- AgSn2 (I4/mmm), neutral C interstitial, 27-atom cell, Ag-rich: r²SCAN+SOC energy of formation 3.2 eV